Crystal; Space group; System; Method; Remark; Result
rhombohedral Cr2Ta2O11; R-3m, No. 166; -; Meep, on r2SCAN with the gap of HSE06; -; "wire-grid extinction ratio (ER) at λ = 365 nm 1.5 dB; wire-grid transmittance T at λ = 365 nm 94 %"
tetragonal BaBiSe2F; P4/nmm, No. 129; -; HSE06 with spin-orbit coupling; -; "E_inv (HSE06, negative for inverted bands) 3.32 eV; bandgap calculated using HSE06 with SOC 0.54 eV; topological bandgap E_g,topo (HSE06) 0.00 eV"
orthorhombic Ca3Ni4Si4; Immm, No. 71; (103) surface plane, NSP calculation; r²SCAN; -; work function 3.2 eV
CdGeP2 chalcopyrite; -; bands: hse06, direction: fastest, kelvin: 300, field: 100, length: 50, height: 0.45; ensemble Monte Carlo (on r2SCAN's valleys corrected by HSE06, with an input set by hand); with an input chosen by hand; "electron v_d,max 1.937 10⁷ cm/s; field required for 90% of maximum electron velocity 6.9 kV/cm; field E_peak of maximum electron drift velocity 9.7 kV/cm; percentage fall in electron velocity from its maximum on doubling the field 34 %; drift velocity of electrons in an electric field of 100 kV/cm 0.62 10⁷ cm/s; average energy per electron in an electric field of 100 kV/cm 0.544 eV"
L12 Mn3Sb; Pm-3m, No. 221; -; r²SCAN; -; "volumetric mass density 7.31 g cm⁻³; E_compound − E_competing phases 57 meV atom⁻¹; atomisation energy per atom 3.13 eV/atom; DOS at the Fermi level 0.75 per eV per atom"
LiCuAl2S4; I-4; -; r²SCAN; -; total magnetic moment per atom 0.0 μ_B/atom
monoclinic Zr2Mo2C3; C2/m, No. 12; -; r²SCAN; -; enthalpy of formation -0.6 eV/atom
Hf2CSb; P63/mmc; -; r2SCAN+rVV10; -; bulk modulus K 157 GPa
tetragonal Pt7InSb2; I4/mmm, No. 139; (118) surface plane; r2SCAN+rVV10; -; surface energy σ 1.4 J/m^2
cubic PaAs; Fm-3m, No. 225; -; r²SCAN; -; "median-to-maximum ratio of the plasma frequencies along the three principal axes 1; flat-surface solar absorptance 53 %; visible light transmittance of a film 200 nm thick 1 %; −ε_1/ε_2 at 555 nm 0.00; R at 555 nm 26 %; absolute reflectance anisotropy between polarizations at 555 nm 0 points"
monoclinic Al2Ge2O7; C2/c, No. 15; -; r2SCAN, without spin-orbit coupling, over all directions; -; electron band mass 0.41 mₑ
CuAlTeSe; Cc; -; DD-RSH-CAM with spin-orbit coupling; -; computed bandgap energy 2.6 eV
SrZn2O3; Cmc21; -; r²SCAN; -; "volumetric mass density 5.21 g cm⁻³; E_compound − E_competing phases 23 meV atom⁻¹; atomisation energy per atom 4.28 eV/atom"
orthorhombic La4Au3Ge; Pmm2, No. 25; -; r²SCAN; -; bulk modulus K 67 GPa
tetragonal Sr3Ga2O6; I4/mmm, No. 139; (001) surface plane; r²SCAN; -; surface energy σ 0.8 J/m^2
orthorhombic TlP5; Pmc2_1, No. 26; -; HSE; -; "cutoff MFP giving half of the total lattice thermal conductivity at 300 K by the BTE with the HSE06 hybrid functional 3.8 nm; isotopically pure mean κ_L at 300 K (HSE06, BTE) 0.72 W m-1 K-1; proportion of heat-carrying phonon scattering due to 4-phonon interactions at 300 K (Peierls-Boltzmann equation, HSE06 hybrid functional) 23.0 %; HSE06 gain in phonon thermal conductivity at 300 K on removing isotope scattering 0 %"
Sc3NSe3; Pnma; -; HSE; -; enthalpy of formation -1.9 eV/atom
Mn14FeGa; Cmmm; -; r²SCAN; -; total magnetic moment per atom 0.5 μ_B/atom
orthorhombic MgSiN2; Pna21; -; r2SCAN with independent particles and HSE06's gap, at long wavelengths; -; "long-wavelength birefringence in the independent-particle approximation 0.019; static refractive index in the independent-particle approximation 1.97"
Hf4GaN2; P63/mmc; (10-11) surface; r²SCAN; -; work function 3.7 eV
orthorhombic LaIrIn4; Cmcm, No. 63; -; r2SCAN+rVV10; -; "modulus of rigidity 36 GPa; Young's modulus 94 GPa"
rhombohedral Sb3Se4; R-3m, No. 166; -; optB86b-vdW; -; enthalpy of formation -0.2 eV/atom
MnSb3; Im-3; (110) surface; r²SCAN; -; surface energy σ 0.5 J/m^2
orthorhombic CdZn2S3; Fdd2, No. 43; -; r2SCANh; -; "optical permittivity ε_opt 5.22; lowest optical phonon frequency ω_opt(Γ) 48 1/cm; frequency of the highest optical mode at the Γ point (LO–TO splitting included) 341 1/cm"
tetragonal AgHg2AlS4; I-42m, No. 121; -; r2SCAN+rVV10; -; "volumetric mass density 5.95 g cm⁻³; E_compound − E_competing phases 27 meV atom⁻¹; atomisation energy per atom 3.13 eV/atom"
hexagonal ScIr3B2; P6/mmm, No. 191; -; r²SCAN; the magnetic order is undecided; "max. atomic moment 0.24 μ_B; saturation magnetization 0.05 T; spin polarization ratio at the Fermi energy (absolute value) 26 %; E(lowest non-FM order) − E(FM) -1 meV per magnetic atom"
orthorhombic Fe2Sc2S5; Cmc2_1, No. 36; (010) surface plane; r²SCAN; -; ionization potential (IP) 5.6 eV
Sb4Te3S3; R3m; -; HSE; -; computed bandgap energy 0.5 eV
SrAs2O6; P63/mcm; -; HSE; -; computed bandgap energy 5.6 eV
orthorhombic Bi24Nb2O41; P222, No. 16; -; PBEsol, for one domain at 0 K; -; magnitude of the longitudinal piezoelectric coefficient d_33 along c 0.0 pC/N
tetragonal HfNi4P2; P4_2/mnm, No. 136; -; Ziman's formula (on r2SCAN's electron-phonon coupling, with PBEsol's spin-orbit correction); -; phonon-limited TCR at 300 K (r2SCAN, including any SOC correction) 0.379 % per K
tetragonal KInSe2; I-42d, No. 122; -; HSE06+D3; -; enthalpy of formation -1.0 eV/atom